DFT results

| Crystal | Symmetry | Case | Method | Remark | Result |
|---|---|---|---|---|---|
| tetragonal hafnium manganese arsenide HfMn$_2$As$_2$ | I4/mmm | - | SevenNet-0 (machine-learned potential) | doubtful: it relaxed to a cell whose proportions differ from the given one's by over 8%; without LO-TO splitting | ω$_{max}$(Γ) 326 1/cm |
| monoclinic Pb$_7$SnS$_6$Se$_2$ | C2/m | -0.5% (100) biaxial strain | HSE06 | - | longest Se–X distance (X = first-shell neighbor) 3.067 Å; ε$_⊥$ (normal to the (100) plane) 0.494 % |
| tetragonal Au-Zn-Ag compound AuZn$_2$Ag | P4/mmm | - | PET-MAD-S 1.6 (machine-learned potential) | - | formation enthalpy -0.14 eV atom⁻¹ |
| monoclinic C$_6$Br$_6$ | P2$_1$/c | biaxially strained by +1.5% in the (100) plane, cell otherwise fixed | N12 | - | effective mass of electrons 0.67 m_e |
| tetragonal Ti-Ni-Pb compound TiNi$_6$Pb | P4/mmm | - | PBEsol | - | compression modulus 189 GPa |
| Ta2Sn2S7Se | P3m1 | at 1 GPa | rVV10 | - | atomic volume 21.6 Å^3/atom |
| W5Co2Ni5 | C2/m | - | r2SCAN | - | atomic volume 12.6 Å^3/atom |
| tetragonal ordered NaBr$_{0.5}$I$_{0.5}$ | P4/mmm | - | r2SCAN | - | atomic volume 30.1 Å^3/atom |
| tetragonal cesium sodium bismuth selenide CsNa$_2$BiSe$_4$ | I$\bar{4}$2m | - | PBEsol | - | frequency of the lowest Γ-point optical mode (negative values denote imaginary frequencies) 25.88 1/cm |
| stillwellite-type PbBPO$_5$ | - | +2.4% (10$\bar{1}$0) biaxial strain | mBEEF | - | strong-absorption onset (α = 10 μm⁻¹) 5.406 eV; reflectivity at 589 nm 9.086 %; refractive index at a wavelength of 589 nm 1.863; optical extinction coefficient at a wavelength of 589 nm 0.000; refractive index at a wavelength of 193 nm 2.444; optical extinction coefficient at a wavelength of 193 nm 0.466 |
| orthorhombic Sr$_3$PtAl$_2$InSb$_2$ | Amm2 | - | PET-OMAD-S (machine-learned potential) | - | atomic volume 25.5 Å^3/atom |
| rhombohedral Ca$_2$ZnSeO$_6$ | R$\bar{3}$ | - | PBEsol | - | D$_{calc}$ 4.864 g/cm^3; mean nearest-neighbor separation 1.943 Å; cell parameter a 5.435 Å; length of lattice vector c 12.83 Å; mean Se-site bond distance (CN = 6) 1.818 Å |